amorphous In-Ga-Zn-O (In:Ga:Zn = 5:1:3), In atom (bonded to 5 O and 1 H; to 6 O without the defect; 1.98 Å from the defect) at an O vacancy holding one H (charge -1; as H on metal; the missing O was bonded to 2 In, 1 Ga and 1 Zn; nearest metals Ga at 2.0 Å, In at 2.2 Å, In at 2.2 Å, Zn at 2.3 Å and In at 3.4 Å) by HSE06 on r2SCAN geometries (remark: such values missed their lab check, which had only other elements; a learned potential made the glass; it may ionize in a larger cell; metals trap two of the electrons, and in HSE06 such forms are almost never as stable as charge +1) → ¹¹⁵In quadrupolar coupling constant C_Q 224 MHz
Au(111) (clean surface), ordered monolayer of the carboxylic acid C5H10O2 (R-COOH → RCOO* + ½ H2, R = butyl), 3.92 molecules per nm², 2 per cell by rev-vdW-DF2 (remark: this kind of calculation missed its lab check; such tilts were far too large; without the herringbone reconstruction) → average inclination of the tails to the substrate normal 62 deg
anatase TiO2 with 3 Ge for Ti in 8 formula units, one quasi-random cell, stress-free, space group P2, the ideal anatase cell's axes a ≤ b, single domain at 0 K and fixed strain by DFT-LDA (remark: the same calculation in r2SCAN+rVV10 missed its lab check) → mean static dielectric constant ε_0 23.5, a-axis static dielectric constant 25.4, static dielectric tensor component ε_bb 25.4, c-axis static dielectric constant 19.8
Tc + Tc system (two neutral atoms in free space), lowest electronic state found by scalar-relativistic r2SCAN → ΔE from the lowest to the next-lowest electronic configuration found at R = 1.5 Å 0.46 eV, ΔE from the lowest to the next-lowest electronic configuration found at R = 1.6 Å 0.51 eV, ΔE from the lowest to the next-lowest electronic configuration found at R = 1.8 Å 0.49 eV, ΔE from the lowest to the next-lowest electronic configuration found at R = 2 Å 0.17 eV
non-crystalline InGaZnO4 formed by cooling at 270 kelvin per picosecond, In atom (neighbours O at 2.04, 2.06, 2.08 and 2.14 Å; nearest metal Ga at 2.87 Å; 2.43 Å from the defect) at an O vacancy (charge +2; the missing O was bonded to 2 In and 1 Ga; nearest metals Ga at 1.9 Å, In at 2.4 Å, In at 2.6 Å, Ga at 3.5 Å and Ga at 3.5 Å) by HSE06 ΔSCF on r2SCAN geometries (remark: not checked against measurements; a learned potential made the glass; without the cell's charged background, about 0.2 eV higher per unit of positive charge) → In 3d XPS binding energy shift vs. the mean over In atoms in the defect-free film 0.45 eV
gas-phase reaction MoOCl4 + cyclo[OSiH2OSiH2OSiH2OSiH2] → MoO(OSiH2OSiH2OSiH2OSiH2Cl)Cl3, second reactant: a molecular model of a siloxane ring of four Si; surface modeled: silica by PBE0-D3(BJ)//ωB97X-D3(BJ) (remark: not checked against measurements; the new group bends back onto the metal, which a surface may not allow) → Δ_rH(298 K) -33.9 kJ mol⁻¹
c-Si, Ge–H complex (Ge_Si–H_i), net spin 1 μB at charge 0 and 0 μB at charge -1, in a metastable form at charge 0 by DD-r2SCAN (remark: one charge is never the lowest (negative U); such barriers missed their lab check, and real ones can be far lower) → Marcus barrier for electron capture in charge state 0 0.59 eV, hole capture barrier from Marcus theory (initial charge state -1) 0.17 eV
the aqueous equilibrium [Si(H3SiO4)2(OH)2] ⇌ [Si(H2SiO4)(H3SiO4)(OH)2]⁻ + H⁺, ligand, in any protonation state: silicate by DLPNO-CCSD(T)/CBS//B3LYP-D4 plus ωB97M-V/SMD solvation with no outer waters and a literature proton hydration energy (remark: the same calculation in ωB97M-V/SMD missed its lab check; the method's mean absolute error on like measurements is 4.4 log units) → pKa value at 25 °C 8.5
splitting of a free CF3CH2CHF2 molecule into neutral CF3CH2CHF and F fragments, parent molecule: 1,1,1,3,3-pentafluoropropane by CCSD(T)//ωB97X-D3(BJ) (remark: not checked against measurements) → BDE at 0 K 5.10 eV
*CH3NCCH2 → *CH2CNCH2 + *H on NiSi2(111) (Si-terminated) by harmonic transition-state theory on rev-vdW-DF2 (remark: this method missed its lab check on barriers) → log10 of the rate constant of the forward reaction in s⁻¹ at 200 °C 1.7, log10 of the rate constant of the forward reaction in s⁻¹ at 300 °C 3.6, log10 of the rate constant of the forward reaction in s⁻¹ at 400 °C 4.9, log10 of the reverse rate constant in s⁻¹ at 300 °C, per site at unit coverages 9.1, log₁₀ of the surface reaction probability per collision from the gas phase at 300 °C 0.0
the gas-phase ion-pair formation e⁻ + SbOCl → SbCl⁺ + O⁻ + e⁻ by CCSD(T)//ωB97X-D3(BJ) (remark: not checked against measurements) → 0 K thermochemical threshold energy 11.53 eV
the product complex of the gas-phase protolysis NiCp2 + HI → NiCpI + CpH, triplet by ωB97X-D3(BJ) → S_rel (298 K, 1 bar, separated reactants as zero) -110.0 J/(mol K), sum of Hirshfeld charges on the atoms of the first reactant 0.27 e, summed atomic spin populations Σρ_spin of the reactant 1 fragment 1.87
α-cristobalite SiO2(101) with 4.9 single silanols per nm², band of the Si-O stretch of O bonded to Mo and Si (mixed with the Mo-O stretch of O bonded to Mo and Si; motion of the slab's own bonds; one mode per cell) at the reacting site after the step O-H* + MoOCl4 → O-MoOCl3* + HCl, 1.6 nm² cell by rev-vdW-DF2 (remark: the product may have lower forms) → average bond length for the stretching mode 1.668 angstrom
gas-phase dissociative electron attachment e⁻ + AlMe3(PH3) → AlMe3⁻ + PH3 by CCSD(T)//ωB97X-D3(BJ) (remark: not checked against measurements) → 0 K thermochemical threshold energy 0.44 eV
wurtzite BeO in P63mc, #186, Ga substitutional on Be (Ga_Be), charge +1, no free-carrier scattering, 1e20 defects/cm³ by HSE06 (partly with r2SCAN force constants) + T-matrix and Boltzmann transport (remark: the same calculation in r2SCAN missed its lab check on dopants that give free carriers; the defect's scattering is probably a little low) → in-plane (⊥ c) lattice thermal conductivity at 300 K 181 W/(m K), phonon thermal conductivity parallel to the c-axis at T = 300 K 187 W/(m K)
gaseous NSi2H6, name: disilylaminyl radical by CCSD(T)//ωB97X-D3(BJ) (remark: not checked against measurements) → vertical IE 9.90 eV, adiabatic ionization potential with rearrangement of the cation 5.76 eV, EA (vertical) 2.53 eV, VDE (anion) 3.53 eV